Simulation summary

formula; space group; case; method; remark; result
zinc-blende AlN; -; at p = 3 GPa; SCAN+rVV10; doubtful; direction-averaged hole mass m_h (harmonic mean) 0.691 mₑ
delafossite InAgO₂; R3̄m, no. 166; +3.38% shear, axes [11̄00] and [112̄0]; SCAN; doubtful; direction-averaged hole mass m_h (harmonic mean) 0.876 mₑ
CH4N2Te; P21212; at 0.5 GPa; r²SCAN+D3(BJ); -; direction-averaged hole mass m_h (harmonic mean) 0.837 mₑ
MgAl₂S₄; R3̄m, no. 166; -; rev-vdW-DF2; -; "direction-averaged hole mass m_h (harmonic mean) 0.931 mₑ; modulus of rigidity (Hill average) 22.56 GPa; E_VRH 57.44 GPa; C11 108.6 GPa; C12 40.74 GPa"
C5H5BrClN; Pca21; at 0.5 GPa; HSE06+D3(BJ); doubtful; direction-averaged hole mass m_h (harmonic mean) 4.169 mₑ
pyrochlore TlTaO₃; -; -; DFT-PBEsol; -; direction-averaged hole mass m_h (harmonic mean) 0.725 mₑ
C₂₂H₂₄S₂; P1̄, no. 2; at p = 1 GPa; r²SCAN+D3(BJ); doubtful; direction-averaged hole mass m_h (harmonic mean) 2.357 mₑ
orthorhombic ZnSiN2; Pna21; -; mBJ; -; direction-averaged hole mass m_h (harmonic mean) 1.351 mₑ
AsCl₅; C2/m, no. 12; at p = 1 GPa; HSE06+D3; doubtful; direction-averaged hole mass m_h (harmonic mean) 1.489 mₑ
PbSnS₂; Amm2, no. 38; (001) in-plane biaxial strain of +1%, no out-of-plane cell relaxation; DFT (LDA); doubtful; direction-averaged hole mass m_h (harmonic mean) 0.163 mₑ
Co₈P₈Te₅Se₃; P1, no. 1; (001) in-plane biaxial strain of -3%, no out-of-plane cell relaxation; DFT-r2SCAN; doubtful: the cell isn't fully relaxed; "direction-averaged hole mass m_h (harmonic mean) 0.450 mₑ; E_strained − E_unstrained 34.26 meV per atom; average in-plane stress (tensile positive) -12.32 GPa"
Ca₆SO₂F₆; P3̄1m, no. 162; -; r²SCAN+D3(BJ); doubtful; direction-averaged hole mass m_h (harmonic mean) 1.947 mₑ
KCdBiBr₆; P312, no. 149; -; TM; doubtful; direction-averaged hole mass m_h (harmonic mean) 3.817 mₑ
CdAuF₅; P1̄, no. 2; -; DFT-r2SCAN; -; "direction-averaged hole mass m_h (harmonic mean) 1.922 mₑ; modulus of rigidity (Hill average) 12.60 GPa; E_VRH 32.95 GPa; Poisson's ratio (Hill) 0.307; isotropic aggregate V_P 2.760 km s⁻¹"
La2PdZnO6; R-3; -; SCAN+rVV10; -; direction-averaged hole mass m_h (harmonic mean) 2.412 mₑ
Sr2LuNbO6; C2/m; -; DFT-PBEsol; -; direction-averaged hole mass m_h (harmonic mean) 0.851 mₑ